DFT results

According to r²SCAN, SnNb4C2Te (P-6m2, No. 187) has a niobium 4d occupation number per atom of 4.2, a centroid of the occupied Nb 4d PDOS (EF = 0) of -3.43 eV, a tin 5s occupation number per atom of 1.4, a centroid of the occupied Sn 5s PDOS (EF = 0) of -7.89 eV, a tin 5p occupation number per atom of 2.7 and a centroid of the occupied Sn 5p PDOS (EF = 0) of -3.28 eV.

According to r2SCAN+U, NiFeV4O12 (C2) has an elastic stiffness C46 of 3.8 GPa.

At the r²SCAN level, SnCuDy (P63/mmc, No. 194) shows a mean Bader atomic volume of dysprosium of 17.7 Å³, a mean Bader atomic volume of copper of 18.1 Å³ and a mean Bader atomic volume of tin of 29.0 Å³.

According to r2SCAN+rVV10, SbTeAt (P3m1, No. 156) has an EFG Vzz (At) of 42.2 ×10²¹ V/m² and an At quadrupolar asymmetry parameter ηQ of 0.00.

According to r2SCAN+U, CsPuAs2O8 (P-3, No. 147) has an arsenic 4s occupation number per atom of 0.5, a centroid of the occupied As 4s PDOS (E_VBM = 0) of -8.06 eV, an arsenic 4p occupation number per atom of 1.2, a centroid of the occupied As 4p PDOS (E_VBM = 0) of -4.38 eV, an oxygen 2p occupation number per atom of 4.8 and a centroid of the occupied O 2p PDOS (E_VBM = 0) of -2.18 eV.

At the r²SCAN level, the 119Sn Mössbauer spectrum of BaSn4(PO4)6 (R-3) shows an average Mössbauer isomer shift (IS) referenced to CaSnO3 or SnO2 of -0.29 mm/s.

At the r2SCAN+rVV10 shifted to the HSE06 gap level, C12H19Ga (P-1, No. 2) shows a principal refractive index at 589 nm (36° from b) of 1.62, a refractive index at 589 nm for light polarized at 44° to a of 1.80 and a n at 589 nm along the indicatrix axis 17° from the crystallographic c axis of 1.83.

According to r²SCAN, SnCaB (P-6m2, No. 187) has a Sn–B nearest-neighbor distance of 2.27 Å and a Ca–B nearest-neighbor distance of 3.20 Å.

At the r²SCAN level, Sn3InNb12 (Pmmm, No. 47) shows a saturation magnetic polarisation Js of 0.089 T and a DOS spin polarization at EF of -6 %.

According to r2SCAN+rVV10, C8H13CdCl2N5O4 (P-1, No. 2) has an elastic stiffness C44 of 10.6 GPa, an elastic stiffness C55 of 8.4 GPa, an elastic stiffness C66 of 9.0 GPa, an elastic stiffness C14 of -3.0 GPa, an elastic stiffness C15 of 1.4 GPa and an elastic stiffness C16 of -2.7 GPa.

At the r²SCAN level, La3SbO7 (P-1, No. 2) shows a hydrostatic pressure coefficient of the energy gap of 38.4 meV/GPa, a calculated ∂Eg/∂(ln V) of -5.43 eV and a bulk modulus under hydrostatic loading of 141 GPa.

At the r2SCAN+U level, NiO (Fm-3m) shows a largest magnetic moment from the spin density integrated over an atomic sphere of 1.66 Bohr magnetons. When it is measured, the ordered moment is 1.8 μB (for Ni, antiferromagnetic).

At the r²SCAN level, Hf2ZrNi4As4 (Pm) shows a hafnium 5d occupation number per atom of 3.2, a centroid of the occupied Hf 5d PDOS (EF = 0) of -3.34 eV, a zirconium 4d occupation number per atom of 3.2, a centroid of the occupied Zr 4d PDOS (EF = 0) of -3.11 eV, a nickel 3d occupation number per atom of 8.9 and a centroid of the occupied Ni 3d PDOS (EF = 0) of -2.31 eV.

According to r2SCAN+rVV10, BiHgCs2H (P21/m, No. 11) has a ΔEf of -0.38 eV atom⁻¹.

According to r²SCAN, Co2BaB2 (I4/mmm, No. 139) has a ħω_p of 3.06 eV, a square root of the mean-square Fermi velocity of 3.96 ×10⁵ m/s, a ρ·λ of 21.9 ×10⁻¹⁶ Ω m², a minimum plasma frequency of 2.57 eV, a plasma frequency along the direction where it is highest of 3.28 eV and a ρλ product along the best axis of 18.6 ×10⁻¹⁶ Ω m².

According to r²SCAN, Nb3C2As (P63/mmc, No. 194) has a mean Bader atomic volume of niobium of 12.0 Å³, a mean Bader atomic volume of carbon of 11.8 Å³ and a mean Bader atomic volume of arsenic of 20.0 Å³.